First-principles data

At the PBEsol level, PdSiSe (space group Pca2₁, orthorhombic) shows a calculated density of 6.81 g/cm^3.
At the r²SCAN level, CsRbCl2F2 (space group I4mm) shows a calculated density of 3.37 g/cm^3, an energy relative to competing phases of 8 meV per atom and a cohesive energy Ec of 2.96 eV atom⁻¹.
According to r2SCAN+rVV10, LiSH (space group P4/nmm) has a calculated density of 1.38 g/cm^3, an energy relative to competing phases of 34 meV per atom and a cohesive energy Ec of 3.18 eV atom⁻¹. Experimentally, LiSH (P42/mmc) has a density of 1.38 g/cm³.
At the r²SCAN level, beta-K2SO4-type Cs₂ZnCl₄ shows a calculated density of 3.34 g/cm^3, an energy relative to competing phases of -24 meV per atom and a cohesive energy Ec of 3.13 eV atom⁻¹. When it is measured, the density is 3.329 g/cm³ (pycnometry).
At the r2SCAN+rVV10 level, K₂Al₂As₂O₇ (space group R-3m, rhombohedral) shows a calculated density of 3.07 g/cm^3, an energy relative to competing phases of 28 meV per atom and a cohesive energy Ec of 5.06 eV atom⁻¹.
At the r²SCAN level, Zr₃CdAl (space group Cmmm, orthorhombic) shows a calculated density of 6.55 g/cm^3, an energy relative to competing phases of 29 meV per atom, a cohesive energy Ec of 4.63 eV atom⁻¹ and a density of states at the Fermi level of 0.71 per eV per atom.
At the PBEsol level, LuAcS3 (space group Pnma) shows a calculated density of 7.21 g/cm^3.
According to r²SCAN, TiWB₄ (space group Immm, orthorhombic) has a calculated density of 8.89 g/cm^3, a cohesive energy Ec of 6.89 eV atom⁻¹ and a density of states at the Fermi level of 0.30 per eV per atom.
According to r²SCAN, SbPSO₇ (space group P1, triclinic) has a calculated density of 3.43 g/cm^3 and a cohesive energy Ec of 4.57 eV atom⁻¹.
According to r2SCAN+rVV10, layered perovskite Sr₂TiO₄ has a calculated density of 5.06 g/cm^3, an energy relative to competing phases of -10 meV per atom and a cohesive energy Ec of 6.30 eV atom⁻¹. Experimentally, Sr2TiO4 (I4/mmm) has a density of 4.7 g/cm³.
At the r²SCAN level, KHg (space group P-1, triclinic) shows a calculated density of 5.32 g/cm^3, an energy relative to competing phases of -22 meV per atom, a cohesive energy Ec of 0.92 eV atom⁻¹ and a density of states at the Fermi level of 0.37 per eV per atom. Experimentally, it has a density of 5.47 g/cm³ (KHg type, triclinic).
At the PBE level, LiMgCo₂P₂ (space group P-3m1, trigonal) shows a calculated density of 4.56 g/cm^3, a cohesive energy Ec of 3.89 eV atom⁻¹ and a density of states at the Fermi level of 0.52 per eV per atom.
According to r²SCAN, fergusonite LuNbO₄ has a calculated density of 7.74 g/cm^3, an energy relative to competing phases of -105 meV per atom and a cohesive energy Ec of 7.11 eV atom⁻¹.
At the rev-vdW-DF2 level, BeHfSe₃ (space group Cmc2₁, orthorhombic) shows a calculated density of 6.20 g/cm^3 and an energy relative to competing phases of 116 meV per atom.
According to r2SCAN+rVV10, CdSb₂S₄ (space group R-3m, rhombohedral) has a calculated density of 4.95 g/cm^3, an energy relative to competing phases of 58 meV per atom and a cohesive energy Ec of 3.14 eV atom⁻¹.
According to r2SCAN+rVV10, UO₃ (space group P-3m1, trigonal) has a calculated density of 8.65 g/cm^3, an energy relative to competing phases of 122 meV per atom and a cohesive energy Ec of 6.76 eV atom⁻¹. When UO3 (phase not stated) is measured, the density is 7.3 g/cm³.
At the r²SCAN level, Zr₃Nb₆Ge₂C₇ (space group P-3m1, trigonal) shows a calculated density of 7.43 g/cm^3, an energy relative to competing phases of 24 meV per atom, a cohesive energy Ec of 7.23 eV atom⁻¹ and a density of states at the Fermi level of 0.34 per eV per atom.
According to PBEsol, KCaF3 (space group R3c) has a calculated density of 2.72 g/cm^3. Experimentally, KCaF3 (Pnma) has a density of 2.67 g/cm³ (single crystal, laser host, lightly Yb-doped).
At the r2SCAN+rVV10 level, PbP₂N₄ (space group Cm, monoclinic) shows a calculated density of 6.01 g/cm^3, an energy relative to competing phases of -46 meV per atom and a cohesive energy Ec of 4.60 eV atom⁻¹.
According to r2SCAN+D3, LiNH₂ (space group Pnma, orthorhombic) has a calculated density of 1.16 g/cm^3. Experimentally, LiNH2 (tetragonal, I-4) has a density of 1.18 g/cm³.
According to r²SCAN, BiHg₂BeF₇ (space group P1, triclinic) has a calculated density of 7.27 g/cm^3, an energy relative to competing phases of 55 meV per atom and a cohesive energy Ec of 3.54 eV atom⁻¹.
At the r²SCAN level, CaCu5-type YFe5 (space group P6/mmm) shows a calculated density of 6.80 g/cm^3, a cohesive energy Ec of 4.57 eV atom⁻¹ and a density of states at the Fermi level of 0.806 per eV per atom.
According to r²SCAN, Li₂LuGa (space group Fm-3m, cubic) has a calculated density of 6.38 g/cm^3, an energy relative to competing phases of 82 meV per atom, a cohesive energy Ec of 2.84 eV atom⁻¹ and a density of states at the Fermi level of 0.17 per eV per atom.
According to r2SCAN+rVV10, Zr2ONCl2 (space group R3m) has a calculated density of 4.52 g/cm^3, an energy relative to competing phases of 71 meV per atom, a cohesive energy Ec of 6.17 eV atom⁻¹ and a density of states at the Fermi level of 0.33 per eV per atom.